Computed values

[r2SCAN] ZrFe4Cu [#216]: ΔEf = 0.01 eV atom⁻¹